Calculated properties

Formula, Case, Method, Remark, Result
amorphous InGaZnO4 of low density (5.53 g/cm³), "Ga atom (neighbours O at 1.82, 1.86 and 1.86 Å; H at 1.58 Å; nearest metal Zn at 3.13 Å; 1.58 Å from the defect) at an O vacancy holding one H (charge 0; as H on metal; the missing O was bonded to 1 In and 2 Ga; nearest metals Ga at 1.7 Å, In at 2.3 Å, Ga at 2.5 Å, Ga at 3.5 Å and Zn at 3.6 Å)", r²SCAN, a learned potential made the glass; it may ionize in a larger cell; this form is never the stable one in HSE06, integrated s spin density within the atom's PAW sphere 0.005 electrons; np↑ − np↓ within the atomic PAW sphere 0.009 electrons; d-orbital spin population in the atom's PAW sphere 0.002 electrons
amorphous In-Zn oxide (In:Zn = 1:5), "O atom (neighbours Zn at 1.96 Å (which has 4 O), Zn at 1.98 Å (4 O), Zn at 1.99 Å (4 O), In at 2.21 Å (4 O); 3.1 Å from the defect) at an O vacancy (charge +1; the missing O was bonded to 1 In and 3 Zn; nearest metals Zn at 2.0 Å, In at 2.0 Å, Zn at 2.3 Å, Zn at 2.4 Å and Zn at 3.6 Å)", r²SCAN, a learned potential made the glass; this form is never the stable one in HSE06, integrated s spin density within the atom's PAW sphere 0.004 electrons; np↑ − np↓ within the atomic PAW sphere 0.045 electrons
"amorphous multicomponent oxide with In, Ga and Zn cations in a mole ratio of 1:4:1", "O atom (neighbours Ga at 1.90 Å (which has 4 O), Ga at 1.91 Å (3 O), Zn at 2.07 Å (3 O), Zn at 2.20 Å (4 O); 2.7 Å from the defect) at an O vacancy holding one H (charge 0; as H on metal; the missing O was bonded to 1 In, 1 Ga and 2 Zn; nearest metals Zn at 1.7 Å, Zn at 1.9 Å, Ga at 2.2 Å, In at 2.4 Å and Ga at 3.5 Å)", HSE06 on r2SCAN geometries, a learned potential made the glass; this form is never the stable one in HSE06, integrated s spin density within the atom's PAW sphere 0.009 electrons; np↑ − np↓ within the atomic PAW sphere 0.052 electrons
"amorphous multicomponent oxide with In, Ga and Zn cations in a mole ratio of 1:3:2", "In atom (neighbours O at 2.07, 2.12, 2.14, 2.19 and 2.33 Å; nearest metal Ga at 3.00 Å; 2.27 Å from the defect) at an O vacancy (charge +1; the missing O was bonded to 2 In and 2 Zn; nearest metals In at 1.9 Å, In at 2.3 Å, Zn at 2.3 Å, Zn at 2.4 Å and Zn at 3.4 Å)", HSE06 on r2SCAN geometries, a learned potential made the glass; this form is never the stable one in HSE06, integrated s spin density within the atom's PAW sphere 0.009 electrons; np↑ − np↓ within the atomic PAW sphere 0.000 electrons; d-orbital spin population in the atom's PAW sphere 0.001 electrons
"amorphous multicomponent oxide with In, Ga and Zn cations in a mole ratio of 3:1:2", "In atom (neighbours O at 2.08, 2.10, 2.17, 2.17 and 2.25 Å; nearest metal In at 2.98 Å; 2.09 Å from the defect) at an O vacancy (charge +1; the missing O was bonded to 2 In and 1 Ga; nearest metals In at 1.9 Å, In at 2.1 Å, Ga at 2.3 Å, In at 3.3 Å and In at 3.7 Å)", r²SCAN, a learned potential made the glass; it may ionize in a larger cell; this form is never the stable one in HSE06, integrated s spin density within the atom's PAW sphere 0.033 electrons; np↑ − np↓ within the atomic PAW sphere 0.038 electrons; d-orbital spin population in the atom's PAW sphere 0.012 electrons
"amorphous multicomponent oxide with In, Ga and Zn cations in a mole ratio of 1:1:4", "O atom (neighbours Zn at 1.93 Å (which has 3 O), Zn at 1.96 Å (4 O), In at 2.08 Å (6 O), Zn at 2.25 Å (5 O); 3.24 Å from the defect) at an O vacancy (charge +1; the missing O was bonded to 4 Zn; nearest metals Zn at 1.9 Å, Zn at 1.9 Å, Zn at 2.7 Å, Zn at 2.7 Å and Zn at 3.4 Å)", LAK on r2SCAN geometries, a learned potential made the glass; it may ionize in a larger cell; this form is never the stable one in HSE06, integrated s spin density within the atom's PAW sphere 0.003 electrons; np↑ − np↓ within the atomic PAW sphere 0.037 electrons
amorphous In-Ga-Zn oxide (In:Ga:Zn = 1:1:2), "In atom (neighbours O at 2.02, 2.03, 2.09 and 2.13 Å; nearest metal Zn at 3.19 Å; 5.48 Å from the defect) at an O vacancy holding one H (charge 0; as H on metal; the missing O was bonded to 1 Ga and 3 Zn; nearest metals Zn at 1.8 Å, Ga at 1.8 Å, Zn at 2.9 Å, Zn at 3.4 Å and Zn at 3.4 Å)", LAK on r2SCAN geometries, a learned potential made the glass; this form is never the stable one in HSE06, integrated s spin density within the atom's PAW sphere 0.001 electrons; np↑ − np↓ within the atomic PAW sphere 0.001 electrons; d-orbital spin population in the atom's PAW sphere 0.000 electrons
"amorphous multicomponent oxide with In, Ga and Zn cations in a mole ratio of 2:1:1", "In atom (neighbours O at 2.06, 2.13, 2.19, 2.26 and 2.34 Å; nearest metal In at 3.04 Å; 2.49 Å from the defect) at an O vacancy (charge +1; the missing O was bonded to 4 In; nearest metals In at 1.9 Å, In at 2.3 Å, In at 2.5 Å, In at 2.7 Å and In at 3.6 Å)", LAK on r2SCAN geometries, a learned potential made the glass; this form is never the stable one in HSE06, integrated s spin density within the atom's PAW sphere 0.004 electrons; np↑ − np↓ within the atomic PAW sphere 0.004 electrons; d-orbital spin population in the atom's PAW sphere 0.003 electrons
amorphous Ga-Zn oxide (Ga:Zn = 1:1), "O atom (neighbours Ga at 1.80 Å (which has 3 O), Zn at 1.87 Å (4 O), Zn at 1.94 Å (4 O); 1.63 Å from the defect) at an O vacancy (charge +1; the missing O was bonded to 1 Ga and 2 Zn; nearest metals Ga at 1.5 Å, Zn at 2.1 Å, Zn at 2.2 Å, Ga at 2.9 Å and Ga at 3.2 Å)", LAK on r2SCAN geometries, a learned potential made the glass; this form is never the stable one in HSE06, integrated s spin density within the atom's PAW sphere 0.007 electrons; np↑ − np↓ within the atomic PAW sphere 0.066 electrons
amorphous In-Ga-O with In:Ga = 1:1, "In atom (neighbours O at 2.08, 2.10, 2.13 and 2.33 Å; nearest metal Ga at 3.05 Å; 1.89 Å from the defect) with the most spin in its sphere at an O vacancy (charge +1; the missing O was bonded to 1 In and 2 Ga; nearest metals Ga at 1.7 Å, In at 1.9 Å, Ga at 2.6 Å, Ga at 3.3 Å and In at 3.4 Å)", LAK on r2SCAN geometries, a learned potential made the glass; this form is never the stable one in HSE06, integrated s spin density within the atom's PAW sphere 0.071 electrons; np↑ − np↓ within the atomic PAW sphere 0.090 electrons; d-orbital spin population in the atom's PAW sphere 0.007 electrons
a-Ga2O3, "Ga atom (neighbours O at 1.80, 1.88, 1.90 and 1.94 Å; nearest metal Ga at 2.84 Å; 2.12 Å from the defect) at an O vacancy (charge +1; the missing O was bonded to 3 Ga; nearest metals Ga at 1.7 Å, Ga at 2.1 Å, Ga at 2.4 Å, Ga at 2.6 Å and Ga at 3.3 Å)", HSE06 on r2SCAN geometries, a learned potential made the glass; this form is never the stable one in HSE06, integrated s spin density within the atom's PAW sphere 0.007 electrons; np↑ − np↓ within the atomic PAW sphere 0.016 electrons; d-orbital spin population in the atom's PAW sphere 0.011 electrons
"amorphous multicomponent oxide with In, Ga and Zn cations in a mole ratio of 1:3:6", "O atom (neighbours Ga at 1.78 Å (which has 3 O), Ga at 1.79 Å (4 O), Zn at 2.25 Å (5 O); 2.64 Å from the defect) at an O vacancy (charge +1; the missing O was bonded to 1 Ga and 3 Zn; nearest metals Ga at 1.8 Å, Zn at 1.9 Å, Zn at 2.1 Å, Zn at 2.6 Å and Zn at 3.3 Å)", HSE06 on r2SCAN geometries, a learned potential made the glass; this form is never the stable one in HSE06, integrated s spin density within the atom's PAW sphere 0.006 electrons; np↑ − np↓ within the atomic PAW sphere 0.056 electrons
amorphous In-Ga oxide (In:Ga = 2:1), "H atom (neighbours In at 2.12 Å (which has 6 O); nearest O at 1.87 and 2.76 Å) with the most spin in its sphere at interstitial H (charge 0; as H on metal; nearest metals In at 2.1 Å, Ga at 2.7 Å, In at 2.8 Å, In at 3.2 Å and Ga at 3.2 Å)", HSE06 on r2SCAN geometries, a learned potential made the glass; the structure isn't a minimum in HSE06; this form is never the stable one in HSE06, integrated s spin density within the atom's PAW sphere 0.259 electrons
amorphous In-Zn-O with In:Zn = 1:3, "O atom (neighbours In at 2.11 Å (which has 5 O), Zn at 2.12 Å (4 O), In at 2.17 Å (5 O), In at 2.20 Å (6 O); 2.89 Å from the defect) at an O vacancy (charge +1; the missing O was bonded to 2 In and 2 Zn; nearest metals In at 2.0 Å, Zn at 2.4 Å, In at 2.5 Å, Zn at 2.7 Å and Zn at 2.8 Å)", r²SCAN, a learned potential made the glass; it may ionize in a larger cell; this form is never the stable one in HSE06, integrated s spin density within the atom's PAW sphere 0.007 electrons; np↑ − np↓ within the atomic PAW sphere 0.049 electrons
"amorphous multicomponent oxide with In, Ga and Zn cations in a mole ratio of 5:1:6", "In atom (neighbours O at 2.06, 2.08, 2.11 and 2.22 Å; H at 2.09 Å; nearest metal Zn at 3.06 Å; 2.09 Å from the defect) at interstitial H (charge 0; as H on metal; nearest metals Zn at 1.8 Å, Zn at 1.8 Å, In at 2.1 Å, Zn at 2.9 Å and In at 3.5 Å)", r²SCAN, a learned potential made the glass; the structure isn't a minimum in HSE06; this form is never the stable one in HSE06, integrated s spin density within the atom's PAW sphere -0.004 electrons; np↑ − np↓ within the atomic PAW sphere -0.001 electrons; d-orbital spin population in the atom's PAW sphere 0.010 electrons
amorphous Ga-Zn oxide (Ga:Zn = 1:5), "O atom (neighbours Zn at 1.93 Å (which has 3 O), Zn at 1.94 Å (4 O), Zn at 2.04 Å (4 O), Zn at 2.10 Å (4 O); 2.91 Å from the defect) at an O vacancy (charge +1; the missing O was bonded to 4 Zn; nearest metals Zn at 1.5 Å, Zn at 2.0 Å, Zn at 2.0 Å, Zn at 2.9 Å and Zn at 3.5 Å)", r²SCAN, a learned potential made the glass; this form is never the stable one in HSE06, integrated s spin density within the atom's PAW sphere 0.004 electrons; np↑ − np↓ within the atomic PAW sphere 0.052 electrons